Simulation summary

PrAl22O34 (P1) / r²SCAN / volume per atom: 10.7 Å³ per atom
Co1 Zn3 (I4/mmm, #139), NM calculation / r²SCAN / volume per atom: 12.4 Å³ per atom
F4 Hg1 Mg1 (Cmc2_1, #36) / r²SCAN+rVV10 / volume per atom: 12.3 Å³ per atom
Cr1 Mo24 W7 (Fm-3m, #225) / r²SCAN / volume per atom: 15.6 Å³ per atom
Ag1 Zn1 Zr1 (P6_3/mmc, #194) / r²SCAN / volume per atom: 17.6 Å³ per atom
Br16 Ca5 Pb2 Sr1 (Cm, #8) / HSEsol / volume per atom: 35.7 Å³ per atom
K1 S4 Si1 Y1 (P2_1, #4) / r²SCAN / volume per atom: 24.8 Å³ per atom
Al26 In1 P27 (F-43m, #216) / B3LYP / volume per atom: 21.2 Å³ per atom
Hf5 N2 Zr3 (C2/m, #12) / r²SCAN / volume per atom: 18.8 Å³ per atom
B2 C1 Ca1 Rh2 (I4/mmm, #139) / r²SCAN / volume per atom: 12.4 Å³ per atom
Dy3 Ru4 U2 (I4/mmm, #139) / r²SCAN / volume per atom: 19.5 Å³ per atom
Fe1 Te2 V1 (Pmna, #53) / r²SCAN+rVV10 / volume per atom: 23.7 Å³ per atom